{"compound": "ordered In0.75Ga0.25Se", "space_group": "Pm, no. 6", "system": "ε = -3.6% along [100], all other strain components zero", "method": "PBE+D3(BJ)", "average nearest-neighbor distance [Å]": 2.568, "shortest Se–neighbor distance in the first coordination shell [Å]": 2.459, "longest Se bond length in the first coordination shell [Å]": 2.648}
{"compound": "t-ZrO2", "system": "ε = +2% along [110], all other strain components zero", "method": "PBEsol", "average nearest-neighbor distance [Å]": 2.084, "shortest O–neighbor distance in the first coordination shell [Å]": 2.084, "longest O bond length in the first coordination shell [Å]": 2.084}
{"compound": "InAl2P3", "space_group": "I-4m2", "system": "on the lattice of InAl2As3", "method": "PBEsol", "average nearest-neighbor distance [Å]": 2.493, "average nearest-neighbor distance at the 4-coordinate P site [Å]": 2.519}
{"compound": "RbBe2BO3F2", "space_group": "R32, no. 155", "system": "at the lattice parameters of CsBe2BO3F2", "method": "PBEsol", "average nearest-neighbor distance [Å]": 1.629, "average nearest-neighbor distance at the 6-coordinate Rb site [Å]": 2.937}
{"compound": "Ge3C", "space_group": "P-4m2, no. 115", "system": "under biaxial strain of +2.4% in the (110) plane, other dimensions fixed", "method": "PBEsol", "average nearest-neighbor distance [Å]": 2.225, "shortest Ge–neighbor distance in the first coordination shell [Å]": 2.111, "longest Ge bond length in the first coordination shell [Å]": 2.415}
{"compound": "NbZrCN", "space_group": "P4/mmm, no. 123", "system": "ε = -1.5% along [100], all other strain components zero", "method": "PBEsol", "average nearest-neighbor distance [Å]": 2.224, "shortest Nb–neighbor distance in the first coordination shell [Å]": 2.224, "longest Nb bond length in the first coordination shell [Å]": 2.267}
{"compound": "NaNdO2", "space_group": "I4_1/amd, no. 141", "system": "at the lattice parameters of NaGdO2", "method": "PBE", "average nearest-neighbor distance [Å]": 2.356, "average nearest-neighbor distance at the 6-coordinate Nd site [Å]": 2.361}
{"compound": "Ti2TaC2Si", "space_group": "P6_3mc, no. 186", "system": "under biaxial strain of +2.25% in the (0001) plane, other dimensions fixed", "method": "PBE", "average nearest-neighbor distance [Å]": 2.263, "shortest Ti–neighbor distance in the first coordination shell [Å]": 2.135, "longest Ti bond length in the first coordination shell [Å]": 2.234}
{"compound": "SrGaSb", "space_group": "R3, no. 146", "system": "at the lattice parameters of SrSiSb", "method": "PBEsol", "average nearest-neighbor distance [Å]": 2.793, "average nearest-neighbor distance at the 3-coordinate Ga site [Å]": 2.590}
{"compound": "HfZr4CN4", "space_group": "Imm2, no. 44", "system": "+2.25% [100]/[001] shear strain", "method": "PBEsol", "average nearest-neighbor distance [Å]": 2.243, "shortest Hf–neighbor distance in the first coordination shell [Å]": 2.215, "longest Hf bond length in the first coordination shell [Å]": 2.282}
{"compound": "HfS2", "space_group": "P-3m1", "system": "on the lattice of HfSe2", "method": "PBE+D3(BJ)", "average nearest-neighbor distance [Å]": 2.566, "average nearest-neighbor distance at the 3-coordinate S site [Å]": 2.566}
{"compound": "ZnSiN2", "space_group": "P3m1, no. 156", "system": "ε = +2% along [0001], all other strain components zero", "method": "PBE", "average nearest-neighbor distance [Å]": 1.803, "shortest Si–neighbor distance in the first coordination shell [Å]": 1.672, "longest Si bond length in the first coordination shell [Å]": 1.672}
{"compound": "In2Al3NAs4", "space_group": "R3m, no. 160", "system": "at the lattice parameters of In2Ga3NAs4", "method": "PBEsol", "average nearest-neighbor distance [Å]": 2.356, "average first-shell bond length around the Al site [Å]": 2.349}
{"compound": "In4HfZrSi2O14", "space_group": "Cm", "system": "on the lattice of Y4HfZrSi2O14", "method": "LDA", "average nearest-neighbor distance [Å]": 1.846, "average nearest-neighbor distance at the 6-coordinate In site [Å]": 2.229}
{"compound": "Sn3Ge5Se7Te", "space_group": "Pm", "system": "+3.6% shear strain between [100] and [010]", "method": "rev-vdW-DF2", "average nearest-neighbor distance [Å]": 2.647, "shortest Se–neighbor distance in the first coordination shell [Å]": 2.556, "longest Se bond length in the first coordination shell [Å]": 2.825}
{"compound": "ZrSiC2", "space_group": "R3m, no. 160", "system": "ε = +1.6% along [0001], all other strain components zero", "method": "PBEsol", "average nearest-neighbor distance [Å]": 1.985, "shortest Zr–neighbor distance in the first coordination shell [Å]": 2.121, "longest Zr bond length in the first coordination shell [Å]": 2.275}
{"compound": "In5GaTe4Se2", "system": "nanosheet, biaxial in-plane strain ε = +1%", "method": "PBEsol", "average nearest-neighbor distance [Å]": 2.684, "geometric thickness (center to center of the outermost atoms) [Å]": 5.647, "shortest Se–neighbor distance in the first coordination shell [Å]": 2.482, "longest Se bond length in the first coordination shell [Å]": 2.681}
{"compound": "Ag8SnSe6", "space_group": "Pmn21", "system": "+5.4% shear strain between [010] and [001]", "method": "PBE", "average nearest-neighbor distance [Å]": 2.607, "shortest Ag–neighbor distance in the first coordination shell [Å]": 2.557, "longest Ag bond length in the first coordination shell [Å]": 3.750}
{"compound": "VBC", "space_group": "P-6m2, no. 187", "system": "under biaxial strain of +2.4% in the (11-20) plane, other dimensions fixed", "method": "LDA", "average nearest-neighbor distance [Å]": 1.834, "shortest B–neighbor distance in the first coordination shell [Å]": 1.605, "longest B bond length in the first coordination shell [Å]": 1.613}
{"compound": "ordered Sn0.125Si0.875C", "space_group": "Cm, no. 8", "system": "+3% [001]/[010] shear strain", "method": "r2SCAN", "average nearest-neighbor distance [Å]": 1.889, "shortest Sn–neighbor distance in the first coordination shell [Å]": 2.056, "longest Sn bond length in the first coordination shell [Å]": 2.134}
{"compound": "HfCoNi2Si4", "space_group": "Pm, no. 6", "system": "ε = +2% along [100], all other strain components zero", "method": "PBEsol", "average nearest-neighbor distance [Å]": 2.329, "shortest Co–neighbor distance in the first coordination shell [Å]": 2.198, "longest Co bond length in the first coordination shell [Å]": 2.445}
{"compound": "ordered CdS0.75Se0.25", "space_group": "Cm, no. 8", "system": "under biaxial strain of -4.5% in the (001) plane, other dimensions fixed", "method": "PBE", "average nearest-neighbor distance [Å]": 2.507, "shortest S–neighbor distance in the first coordination shell [Å]": 2.490, "longest S bond length in the first coordination shell [Å]": 2.512}
{"compound": "PdPtGeSi", "space_group": "Pmn2_1, no. 31", "system": "at the lattice parameters of PdNiGeSi", "method": "PBE", "average nearest-neighbor distance [Å]": 2.441, "average nearest-neighbor distance at the 9-coordinate Pt site [Å]": 2.605}
{"compound": "VWTi2O8", "space_group": "Pmmm, no. 47", "system": "at the lattice parameters of HfWTi2O8", "method": "PBEsol", "average nearest-neighbor distance [Å]": 1.990, "average nearest-neighbor distance at the 6-coordinate V site [Å]": 1.991}